Compound, Space group, System, Method, Remark, Result, lab value
U3Sb4, I-43d, -, LDA, "doubtful: the moment doesn't fit the electron count, so bands are partly filled on this k-mesh", maximum local spin moment 1.781 Bohr magnetons, "ordered moment 2.36 μB (Th3P4 type, for U, U5-6 sites, net moment along [001])"
monoclinic ZnHgSeTe, C2, -, r2SCAN, -, hole effective mass m_h* harmonically averaged over directions 0.108 m0; formation energy referenced to the I-42m phases of Hg2SeTe and Zn2SeTe 8.112 meV per atom, -
Hf2ZrC2, R-3m, "Nb substituting for Zr, 1 in 7", OFR2, doubtful: it includes the strain energy of another functional's geometry, energy of substitution 0.4 eV, -
Sc4Pt2AuAg, R-3m, "(11-20) surface, 9.3 Å film", r2SCAN, -, DOS near E_F (about ±0.2 eV) 0.805 states/eV per atom, -
triclinic Hf2Zr2S3Se5, P1, "neutral missing S atom (site 2 of 3), 48-atom cell", r2SCAN+D3(BJ), "doubtful: the moment doesn't fit the electron count, so bands are partly filled on this k-mesh", computed widest gap in the density of states around E_F 0.399 eV; computed ε(lowest unoccupied) − ε(highest occupied) 0.000 eV, -
tetragonal Pd5AuCu2, I4/mmm, "neutral missing Au atom, 32-atom cell", PBEsol, -, DOS near E_F (about ±0.4 eV) 0.935 states/eV per atom, -
rhombohedral Ni6ZnGa8, R-3, -, HSE06, -, DOS near E_F (about ±0.4 eV) 0.230 states/eV per atom, -
monoclinic MgZnSn3O8, Cm, "neutral Zn on the Sn site (site 2 of 2), 26-atom cell, from the pure elements", LDA, doubtful: it includes the strain energy of another functional's geometry, formation energy E_f 4.2 eV, -
BaNi2Si, R-3m, "(10-10) surface, 11.6 Å film", PBEsol, -, surface energy σ 1.4 J/m², -
monoclinic TaTi7Ru6Cu2, C2/m, far pair, PBEsol, -, DOS near E_F (about ±0.4 eV) 0.578 states/eV per atom; defect pairing energy (negative when pairing is favourable) 0.147 eV, -
hexagonal Hf3Rh2NiGa3, P-62m, "(10-10) surface plane, 12.3 Å film", r2SCAN+rVV10, -, DOS near E_F (about ±0.2 eV) 0.541 states/eV per atom, -
orthorhombic HfTa2NbC4, Pmm2, "neutral missing Ta atom (site 1 of 2), 32-atom cell", r2SCAN+SOC, doubtful, DOS near E_F (about ±0.4 eV) 0.245 states/eV per atom, -